DFT results

Within r2SCAN, monoclinic Hf2Bi (C2/m) is found to have a shear modulus μ of 54 GPa and a Young's modulus E of 138 GPa.
Within r2SCAN, tetragonal ZnGa2GeAs4 (I-42m) is found to have a shear modulus μ of 46 GPa and a Young's modulus E of 113 GPa.
tetragonal Co2Ni7Si3 (P4/mmm) was studied in r2SCAN, where its shear modulus μ equals 123 GPa and its Young's modulus E equals 313 GPa.
tetragonal Rb3Mg2Cl7 (I4/mmm) was studied in r2SCAN+rVV10, where its shear modulus μ equals 14 GPa and its Young's modulus E equals 36 GPa.
orthorhombic La3NTe (Cmcm) was studied in r2SCAN+rVV10, where its shear modulus μ equals 34 GPa and its Young's modulus E equals 87 GPa.
hexagonal Pd6Ge2Te (P-62m) was studied in r2SCAN+rVV10, where its shear modulus μ equals 26 GPa and its Young's modulus E equals 75 GPa.
Within r2SCAN, rhombohedral NaTaN2 (R3) is found to have a shear modulus μ of 28 GPa and a Young's modulus E of 70 GPa.
Within r2SCAN, monoclinic Zr16Ge16Sb5As2Te9 (P2) is found to have a shear modulus μ of 64 GPa and a Young's modulus E of 158 GPa.
In2ONF (Ibca) was studied in r2SCAN+rVV10, where its shear modulus μ equals 51 GPa and its Young's modulus E equals 137 GPa.
trigonal CuBe2AlO4 (P-3m1) was studied in r2SCAN, where its shear modulus μ equals 119 GPa and its Young's modulus E equals 300 GPa.
cubic Ni3TeO6 (nickel orthotellurate) (Ia-3) was studied in r2SCAN+U, where its shear modulus μ equals 81 GPa and its Young's modulus E equals 209 GPa.
trigonal Ti35N36 (P3m1) was studied in r2SCAN, where its shear modulus μ equals 195 GPa and its Young's modulus E equals 479 GPa.
Within PBEsol, YNi3P3 (I4/mmm) is found to have a shear modulus μ of 62 GPa and a Young's modulus E of 162 GPa.
Within r2SCAN, Hf2Os4SnSi (P4/mmm) is found to have a shear modulus μ of 125 GPa and a Young's modulus E of 323 GPa.
tetragonal Nb2TcB2 (P4/mbm) was studied in r2SCAN, where its shear modulus μ equals 193 GPa and its Young's modulus E equals 472 GPa.
SnGe9 (I-4m2) was studied in r2SCAN+rVV10, where its shear modulus μ equals 50 GPa and its Young's modulus E equals 120 GPa.